Computed values

We ran HSE06 on a (111)-cut slab of Ir3Rh (roughly 9 Å in thickness, outermost Rh sites occupied by Fe) (remark: doubtful) and found that its density of states within about 0.2 eV of the Fermi level is 0.754 states/eV per atom.

When an ultrathin sheet of trigonal GaAl3N3Sb in P3m1 (1 monolayer) is calculated with GGA-PBEsol (remark: doubtful), the density of states within about 0.2 eV of the Fermi level is 0.221 states/eV per atom.